First-principles data

* CsGaSbBr7 (space group Cmc2_1): at 0 K, r2SCAN+rVV10 largest clamped Pockels coefficient r 5.51 pm/V, largest clamped n³r 35.2 pm/V, clamped n³r over the permittivity along the field in the best direction 5.64 pm/V
* Na2SrSbH (space group Pmma): r2SCAN+rVV10 electron effective mass 0.52 electron masses